Simulation summary

Formula, Case, Theory, Remark, ²⁹Si HFC A_xx (principal value of smallest magnitude) [MHz], Middle principal silicon-29 HFC value by magnitude [MHz], Largest-magnitude principal value of the ²⁹Si hyperfine tensor [MHz]
α-quartz silica, "Si-site Cr, charge +1, spin 1/2, about C2 symmetry, nucleus: Si with 4 O at 1.59 to 1.67 Å, 3.17 Å from the atom with the most spin, mean of 2 alike", HSE06, the isotropic part lacks core polarization, -3.07, -3.49, -5.58